DFT results

Within DFT (PBEsol), Ta2 Ti1 W5 [#25] is found to have a density of states N(E) averaged over approximately EF ± 0.2 eV of 0.893 states/eV per atom, a Voigt–Reuss–Hill shear modulus of 82.66 GPa, an aggregate Young's modulus Y (VRH) of 224.1 GPa, a Poisson's ratio (Voigt–Reuss–Hill average) of 0.356, a longitudinal wave velocity of the polycrystalline aggregate of 4.684 km s⁻¹ and an isotropic aggregate VS of 2.216 km s⁻¹. Within DFT (PBEsol), In1 Pd1 Pt1 Ti1 [#216] is found to have a density of states N(E) averaged over approximately EF ± 0.2 eV of 0.802 states/eV per atom, a Fermi velocity averaged over the Fermi surface of 3.099 10⁵ m/s, an orientationally averaged unscreened plasma frequency of 3.698 eV and a direction-averaged ρλ of 12.24 10⁻¹⁶ Ω m². Co1 Fe1 Si2 Sr1 [#119] ((001)-plane biaxial strain: +1.5%) was studied in WC, where its density of states N(E) averaged over approximately EF ± 0.2 eV equals 0.573 states/eV per atom. Within DFT (PBEsol), Mo1 Pt4 Zr1 [#47] is found to have a density of states N(E) averaged over approximately EF ± 0.2 eV of 0.617 states/eV per atom, a Voigt–Reuss–Hill shear modulus of 111.4 GPa, an aggregate Young's modulus Y (VRH) of 292.2 GPa, a Poisson's ratio (Voigt–Reuss–Hill average) of 0.311, a longitudinal wave velocity of the polycrystalline aggregate of 4.883 km s⁻¹ and an isotropic aggregate VS of 2.557 km s⁻¹. Within rev-vdW-DF2, Au1 Ba1 Cd2 Zn1 [#107] is found to have a density of states N(E) averaged over approximately EF ± 0.2 eV of 0.609 states/eV per atom. ordered Zr0.25Ti0.75Cu [#99] was studied in WC, where its density of states N(E) averaged over approximately EF ± 0.2 eV equals 0.640 states/eV per atom. In1 Pd1 [#221] (+0.75% [111] uniaxial strain) was studied in SOGGA, where its density of states N(E) averaged over approximately EF ± 0.2 eV equals 0.334 states/eV per atom, its Fermi velocity averaged over the Fermi surface equals 10.31 10⁵ m/s, its E_strain equals 0.356 meV per atom and its uniaxial stress (+ tensile, − compressive) equals 1.114 GPa. Within DFT (PBEsol), hcp Ca [#194] (remark: doubtful) is found to have a density of states N(E) averaged over approximately EF ± 0.2 eV of 1.256 states/eV per atom. Within vdW-DF, La4RuCu [Cmmm] is found to have a density of states N(E) averaged over approximately EF ± 0.2 eV of 1.344 states/eV per atom. PtZnIn2 [P63/mmc] was studied in HSEsol, where its density of states N(E) averaged over approximately EF ± 0.2 eV equals 0.381 states/eV per atom. Within DFT (PBEsol), Al2 As2 In3 N3 [#160] (remark: doubtful) is found to have a density of states N(E) averaged over approximately EF ± 0.2 eV of 0.170 states/eV per atom. Al1 Ni1 Pt1 Ti1 [#216] was studied in DFT (PBEsol), where its density of states N(E) averaged over approximately EF ± 0.2 eV equals 0.839 states/eV per atom and its Fermi velocity averaged over the Fermi surface equals 2.950 10⁵ m/s. P1 Ru2 Si1 Y1 [#107] was studied in DFT (r2SCAN), where its density of states N(E) averaged over approximately EF ± 0.2 eV equals 0.317 states/eV per atom. Within PBEsol+SOC, Ga1 Mg1 Ta1 Zn1 [#119] (constrained to the TaZnGaAl lattice) is found to have a density of states N(E) averaged over approximately EF ± 0.2 eV of 0.725 states/eV per atom and a Fermi velocity averaged over the Fermi surface of 3.466 10⁵ m/s. Within DFT (LDA), Al3 Cu1 Rh2 [#65] is found to have a density of states N(E) averaged over approximately EF ± 0.2 eV of 0.417 states/eV per atom. Co1 Ni2 [#139] ((001)-plane biaxial strain: -1%) was studied in mBEEF, where its density of states N(E) averaged over approximately EF ± 0.2 eV equals 0.740 states/eV per atom, its Fermi velocity averaged over the Fermi surface equals 4.112 10⁵ m/s, its spin polarization near EF equals -61.13 %, its maximum local spin moment equals 1.916 μ_B, its E_strain equals 1.905 meV per atom and its average in-plane stress (σxx + σyy)/2 (tensile > 0) equals -3.190 GPa.